Simulation summary

According to r²SCAN, CoMnSbO6 (P4_2nm) has a net magnetization of 0.78 μ_B/atom.